First-principles data

## B2 K2 O13 S3 in P1
HSE06 hybrid DFT results
calculated band-gap energy: 7.81 eV

## F1 Mn1 O3 Ta1 in Cc, transition: Néel
r²SCAN+U fit to orders results
Curie–Weiss temperature ΘCW from exchange parameters fitted to magnetic orderings: -61 K

## As1 Na1 Se2 in Cc
r²SCAN+rVV10 results
magnetic moment per atom: 0.00 μB per atom

## Ag1 Cs2 I1 in Fm-3m
HSE06 hybrid DFT results
calculated band-gap energy: 2.35 eV

## CsCl-type cesium auride
r2SCAN meta-GGA results
high-frequency dielectric constant ε∞ (r2SCAN): 5.33

## Si1 V1 Zr1 in P4/nmm
GGA-PBE results
mass density: 5.74 g/cm³
energy relative to the most stable decomposition products: -60 meV/atom
cohesive energy per atom: 6.14 eV atom⁻¹
density of states at the Fermi level: 0.49 per eV per atom

## Cu1 F8 Mn2 Na1 in P-1
r²SCAN+U results
average volume per atom: 12.6 Å^3/atom

## BiCuTeBr2 in Pnma
HSEsol results
magnetic moment per atom: 0.00 μB per atom

## Mg1 Mn1 Te2 in I-42d
GGA-PBE results
average volume per atom: 32.7 Å^3/atom

## Bi1 Ga1 O3 in R3c
HSE06+D3 results
E_f: -1.58 eV atom⁻¹

## Ba2 O5 Os1 in P4/mmm
r2SCAN meta-GGA results
calculated Eg^dir: 0.37 eV

## Y2BiAs in R-3m
r2SCAN meta-GGA results
mass density: 6.86 g/cm³
energy relative to the most stable decomposition products: 31 meV/atom
cohesive energy per atom: 4.79 eV atom⁻¹
density of states at the Fermi level: 0.13 per eV per atom

## LiCrO2 in P63mc
r²SCAN+U results
mass density: 4.30 g/cm³
energy relative to the most stable decomposition products: 18 meV/atom

## Ba1 Cl6 Zr1 in R-3
r²SCAN+rVV10 results
mass density: 3.09 g/cm³
energy relative to the most stable decomposition products: 41 meV/atom
cohesive energy per atom: 4.47 eV atom⁻¹
observed: Ba1 Cl6 Zr1 (phase not stated): density = 3.15 g/cm³ (298 K)

## CsCaBr2Cl in I4/mmm
r²SCAN+rVV10 results
mass density: 3.57 g/cm³
energy relative to the most stable decomposition products: 2 meV/atom
cohesive energy per atom: 3.85 eV atom⁻¹

## Eu1 F6 Si1 in R-3m
HSE06 hybrid DFT results
redshift of the HSE06 gap Eg upon FM alignment of the moments: 0.11 eV
FM-state bandgap (HSE06): 4.66 eV

## Ir1 O4 V1 in I41md
r²SCAN+rVV10 results
mass density: 8.33 g/cm³
energy relative to the most stable decomposition products: 25 meV/atom
cohesive energy per atom: 5.80 eV atom⁻¹

## Ba2 Mo1 O6 Sr1 in R3
HSE06 hybrid DFT results
calculated band-gap energy: 3.99 eV

## Br1 Eu1 I1 in P3m1
r²SCAN+rVV10 results
mass density: 5.07 g/cm³
energy relative to the most stable decomposition products: 70 meV/atom
cohesive energy per atom: 3.83 eV atom⁻¹

## Li3 Pt2 Sb2 in P-4m2, ISPIN = 1
r2SCAN meta-GGA results
E_f: -0.71 eV atom⁻¹

## manganese telluride (MnTe) in Pnma
r²SCAN linear response, Monte Carlo results
linear-response Néel temperature TN: 223 K
observed: MnTe (α, NiAs type, P63/mmc): Néel temperature = 310 K (approximate)

## Au1 I1 S2 in C2/m, start: r²SCAN
G0W0@r²SCAN results
minimum direct G0W0 band gap (r2SCAN starting point): 1.68 eV
offset of the smallest direct gap above the band gap in G0W0 starting from r2SCAN: 0.71 eV

## IrTeBr in P63mc
evGW0 from PBE results
smallest direct gap from eigenvalue self-consistent GW0: 2.14 eV

## PdICl in Pc
rev-vdW-DF2 results
E_f: -0.39 eV atom⁻¹